Simulation summary

We ran HSE06 on ordered Cd$_{0.2}$Zn$_{0.8}$Se$_{0.8}$Te$_{0.2}$ (No. 44) and found that its volume is 25.4 Å³/atom.

We ran HSE06 on Rb2ZrClI3Br2 (Cm) and found that its calculated band gap is 2.95 eV.

When Mg$_2$Pb$_2$SnS$_5$ (No. 160) (uniaxial [0001] strain of +2.4%, laterally clamped) is calculated with MACE-MPA-0 (machine-learned potential) (remark: without LO-TO splitting), the highest zone-center phonon frequency is 287 cm-1.

When Ti$_3$Si (No. 139) is calculated with PBEsol, the lowest optical phonon at the zone centre (negative if imaginary) is 178.8 cm⁻¹, the resistivity from phonons at 300 K (in the basal plane) is 42.64 μΩ cm, the resistivity from phonons at 300 K (along c) is 60.22 μΩ cm, the electron-phonon coupling constant λ is 0.532 and the electrons' mean free path at 300 K is 2.805 nm.